First-principles data

An O atom (bonded to 2 Ga and 1 Zn at 1.84 to 1.98 Å) in reduced-density amorphous InGaZnO$_{4}$ (ρ = 5.24 g cm⁻³) (defect-free, quenched sample 2) was studied in r2SCAN (remark: such values missed their lab check; a learned potential made the glass), where its electric quadrupole coupling constant C_Q of the O-17 nucleus equals 5.71 MHz and its asymmetry η$_{Q}$ of the quadrupole coupling tensor equals 0.38.

An O atom (bonded to 1 In, 1 Ga and 1 Zn; 1.85 Å from the defect) at interstitial H (charge +1; as a hydroxyl; nearest metals Zn at 2.5 Å, Zn at 2.7 Å, Ga at 2.8 Å, In at 2.8 Å and In at 2.9 Å) in a-InGaZnO (In:Ga:Zn = 2:2:1) was studied in LAK on r2SCAN geometries (remark: such values missed their lab check; a learned potential made the glass), where its electric quadrupole coupling constant C_Q of the O-17 nucleus equals 3.29 MHz.

An O atom (bonded to 2 Ga and 1 Zn at 1.84 to 2.02 Å) in a-InGaZnO (In:Ga:Zn = 2:1:1) (defect-free, quenched sample 4) was studied in LAK on r2SCAN geometries (remark: such values missed their lab check; a learned potential made the glass), where its electric quadrupole coupling constant C_Q of the O-17 nucleus equals 4.89 MHz.

Within LAK on r2SCAN geometries, an O atom (bonded to 2 In and 1 Zn at 1.90 to 2.15 Å) in amorphous In-Zn oxide (In:Zn = 2:1) (defect-free, quenched sample 2) (remark: such values missed their lab check; a learned potential made the glass) is found to have an electric quadrupole coupling constant C_Q of the O-17 nucleus of 4.44 MHz.